## SiC (P63mc), Al_i at the 30° C-core Shockley partial in the basal plane, 4H polytype, Burgers vector 1/3⟨1-100⟩, line along ⟨11-20⟩, glide plane (0001), core structure: glide set, with its core atoms paired along the line, one defect per 12.3 Å of line
HSE06 on r²SCAN geometries results
remark: the same calculation in r2SCAN missed its lab check in Si
binding energy to the dislocation (positive = attractive) at a Fermi level 0.46 eV above the VBM: 2.14 eV
binding energy to the dislocation (positive = attractive) at a Fermi level 2.39 eV above the VBM: 6.35 eV

## Si (Fd-3m), Li interstitial at the 90° Shockley partial dislocation, Burgers vector 1/6⟨112⟩, line along ⟨110⟩, glide plane (111), core structure: glide set, with the double-period reconstruction, one defect per 15.4 Å of line
HSE06 on r²SCAN geometries results
remark: the same calculation in r2SCAN missed its lab check
Eb to the dislocation (q = +1, Eb > 0 attractive): 0.30 eV

## GaAs (F-43m), substitutional Be on the Ga site at a perfect screw dislocation, Burgers vector 1/2⟨110⟩, line along ⟨110⟩, core structure: glide set, reconstructed with a double period, one defect per 16.0 Å of line
r2SCAN results
remark: this method missed its lab check in Si
Eb to the dislocation (q = -1, Eb > 0 attractive): 0.08 eV

## InP (F-43m), substitutional Si on the P site at a perfect screw dislocation, Burgers vector 1/2⟨110⟩, line along ⟨110⟩, core structure: glide set, reconstructed with a double period, one defect per 16.7 Å of line
HSE06 on r²SCAN geometries results
remark: the same calculation in r2SCAN missed its lab check in Si; the core shifts or is rebuilt, so it depends on the defects' spacing
binding energy to the dislocation (positive = attractive) at a Fermi level 0.55 eV above the VBM: 1.26 eV
binding energy to the dislocation (positive = attractive) at a Fermi level 1.25 eV above the VBM: 0.66 eV